{"compound": "AgIn6Mg5", "space_group": "Immm", "method": "r²SCAN", "ρλ along the worst axis [×10⁻¹⁶ Ω m²]": 10.8}
{"compound": "Ta4Nb3Pt", "space_group": "P4/mmm", "method": "r²SCAN", "ρλ along the worst axis [×10⁻¹⁶ Ω m²]": 8.79}
{"compound": "Hf2Zr3Si4", "space_group": "P21/c", "method": "r²SCAN", "ρλ along the worst axis [×10⁻¹⁶ Ω m²]": 25.5}
{"compound": "Sc3RuIn3Sn2", "space_group": "P-62m", "method": "r²SCAN", "ρλ along the worst axis [×10⁻¹⁶ Ω m²]": 50.1}